1. tetragonal GeHg2P4Sn (I-4, #82): GW (G0W0@HSE06) computed band gap Eg 0.63 eV
2. orthorhombic B3N2P (C222, #21), under 3 GPa: HSE06 computed band gap Eg 2.39 eV